Simulation summary

Calculations on ordered Hg0.125Zn0.875Te (space group #6) (-1.5% equibiaxial strain in (010)) with PET-OMat-S+D3(BJ) (machine-learned potential) yield an energy relative to the unstrained cell of 3.582 meV/atom and a mean in-plane stress, positive in tension of -1.310 GPa.

Calculations on InLuPd (space group #189) (+2% equibiaxial strain in (0001)) with DFT-PBEsol (remark: doubtful) yield an energy relative to the unstrained cell of 7.134 meV/atom.

Calculations on zinc-blende AlP (+3.6% uniaxial strain parallel to [110]) with GFN1-xTB (tight binding) yield an energy relative to the unstrained cell of 7.843 meV/atom and a uniaxial stress, positive in tension of 3.196 GPa.

Calculations on H (space group #65) (+0.75% shear deformation between [010] and [100]) with PET-OMAD-S+D3(BJ) (machine-learned potential) (remark: doubtful: it relaxed to a cell whose proportions differ from the given one's by over 8%) yield an energy relative to the unstrained cell of -0.002 meV/atom and a shear stress of 0.000 GPa.

Calculations on ordered CsI0.5Br0.5 (space group #225) ((001) biaxial strain, ε_∥ = +1.6%, ε_⊥ = 0) with DFT-PBE yield an energy relative to the unstrained cell of 2.045 meV/atom and a mean in-plane stress, positive in tension of 0.413 GPa.

Calculations on a 2D form of Cl3V (isotropic in-plane strain of +3%) with PET-OMat-S (machine-learned potential) yield an energy relative to the unstrained cell of 8.331 meV/atom and a mean in-plane stress, positive in tension of 1.062 N/m.

With GFN1-xTB (tight binding), we obtain for ordered Si0.5Ge0.5 (space group #156) (+2.4% equibiaxial strain in (0001)) an energy relative to the unstrained cell of 12.49 meV/atom and a mean in-plane stress, positive in tension of 3.414 GPa.

Calculations on O4SiTi (space group #3) (+2% equibiaxial strain in (010)) with rigid-ion Morse (force field) yield an energy relative to the unstrained cell of 2.564 meV/atom and a mean in-plane stress, positive in tension of 1.349 GPa.

Calculations on Fe4PdRu (space group #67) (-1.2% equibiaxial strain in (001)) with DFT-PBE (remark: doubtful) yield an energy relative to the unstrained cell of 4.343 meV/atom.

Calculations on ordered Ge0.25Si0.75O2 (space group #143) (+0.8% uniaxial strain parallel to [0001]) with rigid-ion Morse (force field) yield an energy relative to the unstrained cell of 0.641 meV/atom and a uniaxial stress, positive in tension of 1.442 GPa.

Calculations on CdTe (+0.75% equibiaxial strain in (001)) with DFT-r2SCAN yield an energy relative to the unstrained cell of 0.407 meV/atom and a mean in-plane stress, positive in tension of 0.293 GPa.

Calculations on CrAl5 (space group P6322) (+1.5% biaxial strain in the (0001) plane, other dimensions held) with MACE-MPA-0 (machine-learned potential) yield an energy relative to the unstrained cell of 4.065 meV/atom and a mean in-plane stress, positive in tension of 2.815 GPa.

With PET-MAD-S 1.6+D3(BJ) (machine-learned potential), we obtain for SiS2-type BeBr2 (+1.5% uniaxial strain parallel to [001]) an energy relative to the unstrained cell of 0.884 meV/atom and a uniaxial stress, positive in tension of 0.746 GPa.

Calculations on HfTi3N2 (space group Pmn21) (-2.4% biaxial strain in the (001) plane) with PET-OMAD-S (machine-learned potential) yield an energy relative to the unstrained cell of 7.361 meV/atom and a mean in-plane stress, positive in tension of -4.562 GPa.

With DFT-PBE, we obtain for As2Ga4PSb (space group #38) (-2% uniaxial strain parallel to [010]) an energy relative to the unstrained cell of 3.294 meV/atom and a uniaxial stress, positive in tension of -2.082 GPa.

Calculations on K2SiF6 (space group Fm-3m) (-0.5% biaxial strain in the (111) plane) with PET-MAD-S 1.6+D3(BJ) (machine-learned potential) yield an energy relative to the unstrained cell of 0.157 meV/atom and a mean in-plane stress, positive in tension of -0.311 GPa.

Calculations on BaHf2O6Sr (space group #123) (+2% [110] uniaxial strain, lateral dimensions fixed) with DFT-PBE yield an energy relative to the unstrained cell of 4.794 meV/atom and a uniaxial stress, positive in tension of 5.426 GPa.

With PET-OMat-S (machine-learned potential), we obtain for NbNO (space group I41md) (+1% uniaxial strain along [110]) an energy relative to the unstrained cell of 0.646 meV/atom and a uniaxial stress, positive in tension of 1.528 GPa.

Calculations on 2H-Se2W (+1.6% equibiaxial strain in (0001)) with GFN1-xTB (tight binding) yield an energy relative to the unstrained cell of 5.935 meV/atom and a mean in-plane stress, positive in tension of 3.053 GPa.

Calculations on CoFeNi2 (space group #166) (-0.5% equibiaxial strain in (0001)) with EAM (force field) yield an energy relative to the unstrained cell of 0.622 meV/atom and a mean in-plane stress, positive in tension of -1.820 GPa.

With DFT (LDA), we obtain for ZrTiO4 (space group I-4m2) (+2% biaxial strain in the (001) plane) an energy relative to the unstrained cell of 8.433 meV/atom and a mean in-plane stress, positive in tension of 5.595 GPa.

Calculations on C9Ge5SiSn3 (space group #157) (+2% equibiaxial strain in (0001)) with SevenNet-0 (machine-learned potential) yield an energy relative to the unstrained cell of 12.00 meV/atom and a mean in-plane stress, positive in tension of 6.971 GPa.

Calculations on MoS3SeW (space group #156) (+1.6% equibiaxial strain in (0001)) with rev-vdW-DF2 yield an energy relative to the unstrained cell of 7.943 meV/atom and a mean in-plane stress, positive in tension of 4.143 GPa.

With PET-OMat-S (machine-learned potential), we obtain for C4Ta2TiV (space group #47) (+1.6% equibiaxial strain in (010)) an energy relative to the unstrained cell of 10.59 meV/atom and a mean in-plane stress, positive in tension of 9.665 GPa.